DFT results

We ran r²SCAN+rVV10 on NbOCl2 (space group C2) and found that its magnetization M is 0.00 Bohr magnetons per atom. We ran HSE06 on Cd2TeS (space group I-42d) and found that its computed smallest valence-to-conduction band separation at the same k-point is 1.59 eV. When RbTe2O6 (space group Fd-3m, No. 227) is calculated with Boltzmann equation in r²SCAN, the r2SCAN average phonon linewidth-to-frequency ratio at room temperature is 9.0 %. When Be2GeO4 (space group I-42d, No. 122) is calculated with r2SCAN, the cell volume per atom is 8.7 Å3/atom. When Zn4Hf3O10 (space group Pmn21, No. 31) is calculated with r2SCAN, the enthalpy of formation is -2.74 eV/atom. When a (0 5 1)-oriented surface of Cr9C7N2 (space group Amm2, No. 38) (no spin) is calculated with r2SCAN, the specific surface energy is 3.81 J/m2. When AlMoO3 (space group P-31m) is calculated with r2SCAN, the enthalpy of formation is -2.33 eV/atom. We ran strained cells' levels (r²SCAN, without spin-orbit coupling) on BeGeN2 (space group I-42d) (temperature: 300, bands: hse06, carriers: holes, doping: 19) and found that its valence-band deformation potential is 2.0 eV. When BeCdZn2P4 (space group P21, No. 4) is calculated with r2SCAN, the magnetization M is 0.00 Bohr magnetons per atom. When Zn16Zr15TiN32 (space group P3m1, No. 156) is calculated with r2SCAN, the cell volume per atom is 12.2 Å3/atom. When fluorite-type niobium dihydride (space group Fm-3m, No. 225) is calculated with r2SCAN, the density is 6.71 g/cm3, the energy relative to competing phases is -32 meV/atom, the cohesion energy is 3.96 eV/atom and the DOS at the Fermi level is 0.31 per eV per atom. When NbH2 (Fm-3m) is measured, the cohesive energy is 4.13 eV per atom. When CuPdO2 (space group I4122) (temperature: 300) is calculated with Boltzmann equation in r²SCAN+U, the mean relative phonon linewidth at room temperature (BTE, r2SCAN+U) is 0.53 % and the proportion of κ_lat due to intermode phonon tunnelling at room temperature (Boltzmann transport, r²SCAN+U) is 0.33 %. We ran r²SCAN+D4 on the (0001) surface of CuS (space group R-3m) and found that its specific surface energy is 0.22 J/m2. When the (0001) surface of CdZnMo2N4 (space group P-3m1) is calculated with r2SCAN, the VBM depth below vacuum is 4.60 eV. We ran r2SCAN on a (1 0 0)-oriented surface of HfZrRu2 (space group Fm-3m, No. 225) and found that its WF is 3.34 eV. When LuCuZn2Te4 (space group R3m, No. 160) is calculated with r²SCAN+rVV10, without spin-orbit coupling, averaged at 300 K, over all directions, the direction-averaged hole mass is 0.39 m_0. When Ir2Si3 (space group P63/mmc, No. 194) is calculated with r2SCAN, the density is 10.24 g/cm3, the energy relative to competing phases is 111 meV/atom, the cohesion energy is 6.22 eV/atom and the DOS at the Fermi level is 0.29 per eV per atom. We ran r²SCAN+DMFT at 600 K with no U on the anions on Li2HfV6N9 (space group P6322, No. 182) and found that its DMFT optical conductivity integrated up to 0.5 eV, normalized to the band-structure value is 135 %, its daylight transmittance of a 10 nm film of the metal from dynamical mean-field theory is 34 %, its solar-weighted absorptance of a smooth, flat surface from dynamical mean-field theory is 57 %, its α(5000 nm) from DMFT is 17.1 per μm, its R(5000 nm) from DMFT is 76 % and its energy gap of the paramagnetic phase in the DMFT optical-response calculation is 0.0 eV. When CuBeSe2 (space group I-42d, No. 122) is calculated with r2SCAN, the cell volume per atom is 18.7 Å3/atom. We ran r2SCAN on the (101) surface of BaPbLa2Ga2O8 (space group P21) and found that its specific surface energy is 0.97 J/m2. We ran r2SCAN on Ba4SrO4 (space group I4/m, No. 87) and found that its modulus of rigidity (G) is 28 GPa and its Young's modulus is 70 GPa. When Zn4As2Br3 (space group Pa-3, No. 205) (temperature: 300) is calculated with Boltzmann equation in r²SCAN, the orientation-averaged phonon thermal conductivity at room temperature from r²SCAN Boltzmann transport calculations is 0.95 W/(m·K), the 300 K lattice thermal conductivity (LTC) in the lowest-κ direction from r2SCAN Boltzmann transport calculations is 0.95 W/(m·K), the κ_L,max/κ_L,min at room temperature (r2SCAN, BTE) is 1.00, the r2SCAN average phonon linewidth-to-frequency ratio at room temperature is 5.0 % and the relative coherence contribution to the lattice thermal conductivity at room temperature (r2SCAN) is 30 %. When tricalcium tungstate (Ca3WO6) (space group P21/c, No. 14) (temperature: 300) is calculated with HSE06, the largest principal value of the lattice thermal conductivity tensor at room temperature (HSE06, phonon BTE) is 2.49 W/(m·K), the mean phonon thermal conductivity κ_ph at room temperature for isotopically pure material (Boltzmann transport, HSE06) is 2.39 W/(m·K), the 4-phonon scattering normalised by total scattering for heat-transporting modes at room temperature (phonon Boltzmann equation, HSE06 hybrid DFT) is 19.3 %, the phonon mean free path at 50% cumulative lattice thermal conductivity at room temperature (BTE, HSE06) is 15.4 nm, the BTE-calculated a-axis lattice thermal conductivity κ_L at room temperature at the HSE06 level is 2.34 W/(m·K) and the lattice thermal conductivity κ_b at room temperature from HSE06 BTE calculations is 2.33 W/(m·K). When the (11-20) surface of CuZnS2 (space group P3m1) is calculated with r2SCAN, the specific surface energy is 0.54 J/m2.